crystal & system & theory & remark & result \\
\hline
amorphous In-Ga-Zn oxide (In:Ga:Zn = 1:1:2) & Zn atom (bonded to 4 O; 3.57 Å from the defect) at interstitial H (charge -1; as a hydroxyl; nearest metals Zn at 2.4 Å, Zn at 2.5 Å, In at 2.7 Å, Zn at 2.8 Å and Zn at 3.3 Å) & DFT-r2SCAN & not checked against measurements; a learned potential made the glass; metals trap two of the electrons, and in HSE06 such forms are almost never as stable as charge +1; includes a lasting rearrangement of the glass; without the cell's charged background, about 0.2 eV higher per unit of positive charge; with the core hole its sign may differ & initial-state Zn 1s core-level binding energy shift relative to the Zn average in the defect-free film -0.25 eV; defect-induced initial-state shift in the Zn 1s binding energy of the same atom 0.30 eV \\
amorphous InGaZnO4 & In atom (with a share of the trapped electrons; neighbours O at 2.06, 2.10, 2.20 and 2.35 Å; nearest metal Ga at 2.63 Å; 2.16 Å from the defect) at an O vacancy (charge 0; the missing O was bonded to 1 In and 2 Ga; nearest metals Ga at 1.9 Å, In at 2.2 Å, Ga at 3.0 Å, In at 3.0 Å and Zn at 3.5 Å) & LAK on r²SCAN geometries & such values missed their lab check, which had only other elements; a learned potential made the glass; includes a lasting rearrangement of the glass & ¹¹⁵In quadrupolar coupling constant C_Q 324 MHz; asymmetry parameter of the nuclear quadrupole interaction 0.36 \\
Ta(CH$_{3}$)$_{2}$(NH$_{3}$)Cl$_{2}$ adsorbed on the N-terminated (10$\bar{1}$1) surface of ε-TaN & - & RPBE//rev-vdW-DF2 & the same calculation in rev-vdW-DF2 missed its lab check & formation energy E$_{f}$ with respect to solid tantalum and gaseous CH$_{4}$, HCl, NH$_{3}$ and H$_{2}$ -2.16 eV \\
reaction Co(tmeda)* → Co* + tmeda* on Al/Co-terminated CoAl(110) & tmeda: tetramethylethylenediamine & harmonic transition-state theory on rev-vdW-DF2 & this method missed its lab check on barriers; the program warned about an electronic state; no saddle was found on the path & 200 °C forward rate constant, log10(k/s⁻¹) -1.7; 300 °C forward rate constant, log10(k/s⁻¹) 1.0; 400 °C forward rate constant, log10(k/s⁻¹) 2.9; log10 of the reverse rate coefficient in s⁻¹ per surface site at 300 °C, for unit coverages of the reacting species 8.6 \\
thermal atomic layer deposition of Co on Co(0001) using CoCl$_{2}$, O$_{2}$ and H$_{2}$, pulsed in that order & doses: 10 Pa for 2 s then 100 Pa for 10 s then 100 Pa for 10 s, with 5 s purges & a mean-field microkinetic model on optB88-vdW//rev-vdW-DF2 (worse than guessing on published processes) & this model missed its lab check; growth may be false or begin too cold, as the functionals may put it too far downhill; self-limited growth & net growth per cycle of cobalt at a deposition temperature of 200 °C 4.1 atoms/nm²; net growth per cycle of cobalt at a deposition temperature of 300 °C 4.2 atoms/nm²; net growth per cycle of cobalt at a deposition temperature of 400 °C 5.1 atoms/nm² \\
Si0.5Ge0.5(100)-(2×1), with one Cl on each dimer atom & one impact of a neutral 25 eV Ar atom, incident along the normal, on a line that passes 0.53 Å from Cl 2.0 Å above the top and 1.22 Å from Ge at the top, slab at 0 K, depths below the host's highest atom, negative above it & r²SCAN molecular dynamics & one trajectory, not a mean & depth z of the projectile 43.2 fs into the simulation -2.91 Å; depth z of the projectile 55.9 fs into the simulation -2.92 Å; depth z of the projectile 87.9 fs into the simulation -3.43 Å; depth z of the projectile 118.9 fs into the simulation -4.25 Å; depth z of the projectile 133.9 fs into the simulation -4.66 Å; depth z of the projectile 163.9 fs into the simulation -5.50 Å \\
the aqueous equilibrium [CrO2(OH)2] + H2O2 ⇌ [CrO2(O2)(H2O)] + H2O & ligand, in any protonation state: peroxide & r²SCAN-D4/SMD//B3LYP-D4 with 12 explicit outer waters & not checked against measurements, and ωB97M-V/SMD's mean absolute error on binding constants is 1.8 log units; a species often fell apart among outer waters & common logarithm of the reaction equilibrium constant at 25 °C 7.1 \\
a-InGaZnO (In:Ga:Zn = 1:3:6) & Zn atom (neighbours O at 1.94, 1.96 and 2.05 Å; nearest metal Zn at 2.81 Å; 1.9 Å from the defect) with the most spin in its sphere at an O vacancy holding one H (charge 0; as H on metal; the missing O was bonded to 1 In, 1 Ga and 2 Zn; nearest metals Zn at 1.7 Å, Zn at 1.9 Å, Ga at 2.2 Å, In at 2.3 Å and Zn at 2.8 Å) & LAK on r²SCAN geometries & not checked against measurements; a learned potential made the glass; it may ionize in a larger cell; the isotropic part lacks core polarization; this form is never the stable one in HSE06 & Fermi contact term a$_{iso}$ for ⁶⁷Zn 374 MHz; smallest-magnitude principal value of the ⁶⁷Zn hyperfine tensor 364 MHz; ⁶⁷Zn hyperfine tensor eigenvalue of second-largest magnitude 365 MHz; ⁶⁷Zn HFC tensor principal value of greatest magnitude 394 MHz \\